Calculated properties

[r2SCAN+rVV10 with HSE06 band edges] C2/m NbAs2(001) on F-43m SiGe(110) (remark: this method failed a lab check: a barrier's change between two metals on one substrate): n-SBH = 0.85 eV, p-SBH = 0.16 eV
[r2SCAN with HSE06's opening] a-SiO2/largely crystalline HfO2 stack with a dipole layer of 75% La/25% Hg oxide (remark: a learned potential made the glass): theoretical bandgap (slab calculation) = 3.532 eV
[HSE06+SOC] In0.0625Ga0.9375As0.75Sb0.25/GaAs interface, coherently strained to (001)-oriented GaAs: conduction band offset of GaAs with respect to In0.0625Ga0.9375As0.75Sb0.25 = 0.027 eV, valence band offset of In0.0625Ga0.9375As0.75Sb0.25 with respect to GaAs = 0.415 eV, theoretical band gap E_g of In0.0625Ga0.9375As0.75Sb0.25 = 0.862 eV, theoretical band gap E_g of GaAs = 1.304 eV
[r²SCAN] Gd5Si3–Si(001) interface, with Zr segregated at the interface: γ_int = 0.11 J/m^2
[r²SCAN] AgHf in contact with a-ZrO2 (remark: a learned potential made the glass; this method failed a lab check: effective work function on HfO₂): Φ_m,eff = 3.697 eV
[r2SCAN+rVV10] rhombohedral Bi2Se3(0001) covered by hexagonal LiPd(0001): shortest film–substrate distance = 2.35 Å, interface dipole barrier = -0.66 eV
[r2SCAN+rVV10] delafossite PtCoO2(0001) covered by cubic TiIr3(111): work of interfacial separation = 6.39 J/m^2, shortest film–substrate distance = 2.71 Å, V_CPD = -0.32 eV
[r2SCAN+rVV10] cubic Cu3TaS4(110) covered by MAX-phase Ti2AlN(0001): shortest film–substrate distance = 2.34 Å, interface dipole barrier = 1.32 eV
[r2SCAN+rVV10 with HSE06 band edges] As(0001) contact to 1L α-In2Se3 (octahedral In down) (remark: this method failed a lab check: a barrier's change between two contacts, against spectra): n-SBH = -0.235 eV, p-SBH = 1.773 eV
[r2SCAN+rVV10] monoclinic TaON(11-1) covered by tetragonal Ca4Sb2O(001): work of interfacial separation = 0.80 J/m^2, shortest film–substrate distance = 2.29 Å, interface dipole barrier = -0.21 eV
[r²SCAN] Sc3Hf in contact with a-HfSiO4 (remark: a learned potential made the glass): Φ_m of the separated electrode = 3.032 eV, W_sep (unrelaxed) = 3.642 J/m^2
[r2SCAN with HSE06 band edges] PdSb2–Si(001) interface (remark: this method failed its lab check): n-SBH = 0.60 eV, p-SBH = 0.52 eV
[r2SCAN+rVV10] tetragonal Ba2ZnN2(110) covered by cubic Rb2S(111): work of interfacial separation = 0.28 J/m^2, shortest film–substrate distance = 3.09 Å, interface dipole barrier = -1.13 eV
[r²SCAN] a-SiO2/largely crystalline HfO2 stack with a dipole layer of 75% Sc/25% P oxide (remark: a learned potential made the glass): Vth change = -0.219 V, increase in total thickness (Δd) = 2.542 Å, relative energy per cation (crystalline oxide = 0) = -0.122 eV
[r2SCAN+rVV10 with HSE06 band edges] orthorhombic TiSi(110)/half-Heusler TmNiSb(110) (remark: this method failed a lab check: a barrier's change between two metals on one substrate; 4f levels left out): n-SBH = 0.10 eV, p-SBH = 0.28 eV
[r2SCAN+rVV10 with HSE06 band edges] rhombohedral InSe(0001) covered by trigonal CaMg2N2(0001): valence band offset of CaMg2N2 with respect to InSe = 1.09 eV, conduction band offset of CaMg2N2 with respect to InSe = 3.27 eV
[r2SCAN+rVV10 with HSE06 band edges] I222 Ag2BaSnSe4(010) on P63/mmc CaIn2P2(0001): valence band offset of Ag2BaSnSe4 with respect to CaIn2P2 = 0.23 eV, conduction band offset of Ag2BaSnSe4 with respect to CaIn2P2 = -0.04 eV
[r2SCAN+rVV10] zinc-blende AlSb(110) covered by monoclinic Ni5Ge3(100) (remark: this method failed a lab check: work of separation): work of interfacial separation = 2.12 J/m^2
[HSE06] scandium replacing titanium at the interface of C54 TiSi2(311) on Si(111), sheet concentration of 1.3×10¹⁴ atoms/cm² (remark: the contact is strongly strained; an idealized interface; the same calculation in r2SCAN failed its lab check): dopant segregation energy, C54 TiSi2 bulk to interface = -0.63 eV
[r2SCAN+rVV10] Al3Sc(111) on C54-structured TiSi2(111): work of separation (WoS) = 1.96 J/m^2, W_adh (upper limit 2 × metal surface energy) = 1.96 J/m^2, contact angle (CA) = 72 °, film–substrate separation = 1.86 Å
[r2SCAN+rVV10] cubic LaAlO3(110) covered by cubic Bi4Si3O12(110): work of interfacial separation = 1.44 J/m^2, shortest film–substrate distance = 1.85 Å, interface dipole barrier = -0.21 eV
[r²SCAN] crystalline AgAl in contact with a-Al2O3, with 2 O/nm² at the interface (remark: a learned potential made the glass): Φ_m of the separated electrode = 4.609 eV, W_sep (unrelaxed) = 2.014 J/m^2
[r2SCAN+rVV10] tetragonal Ba4Sb2O(001) covered by B2 TiTc(111): shortest film–substrate distance = 2.74 Å, interface dipole barrier = 1.74 eV
[r2SCAN+rVV10] 2D heterostructure SbI3/BiOBr: E_bind = 9.92 meV Å⁻², interfacial distance = 3.625 Å, interfacial dipole step ΔV = 0.014 eV